First-principles data

## Zr6Cu5Ga [Immm]
r2SCAN meta-GGA results
Drude plasma energy ħΩ_p: 2.55 eV
square root of the mean-square Fermi velocity: 2.42 ×10⁵ m/s
ρλ: 20.5 ×10⁻¹⁶ Ω m²
minimum plasma energy ħω_p: 2.43 eV
Drude plasma energy (maximum over directions): 2.70 eV
resistivity scaling figure of merit ρλ for the best axis: 18.5 ×10⁻¹⁶ Ω m²

## Ti6AlBi [Amm2]
r2SCAN meta-GGA results
Ti 3d contribution to N(EF) in states per eV per Ti atom: 0.84
Al 3p contribution to N(EF) in states per eV per Al atom: 0.24
Bi 6s contribution to N(EF) in states per eV per Bi atom: 0.005
Bi 6p contribution to N(EF) in states per eV per Bi atom: 0.093

## K3Pu3SbS8 [R-3m]
r2SCAN+rVV10 results
magnetization M: 0.93 Bohr magnetons per atom

## Ga2TiO5 [Cmcm]
GW (G0W0 from r2SCAN) results
calculated minimum direct band gap: 5.32 eV
quasiparticle residue at the top of the valence band: 0.76
quasiparticle weight at the conduction band minimum: 0.75
calculated energy gap including spin-orbit interaction: 5.21 eV
calculated minimum direct band gap with spin-orbit coupling: 5.32 eV

## Y3ScMg12 [P4/mmm]
r2SCAN meta-GGA results
wavelength of the reflectance dip: 490 nm
reflectance at the dip: 46 %

## V4InSnC2 [P-6m2]
r2SCAN meta-GGA results
E_form: -0.40 eV/atom

## WOI2Br2 [C2/m]
r2SCAN+rVV10 results
E_form: -0.82 eV/atom

## K3Mg2CdCl9 [P-3m1]
r2SCAN+rVV10 results
E_hull: 40 meV/atom
E_coh per atom: 3.40 eV/atom
theoretical density: 2.63 g/cm^3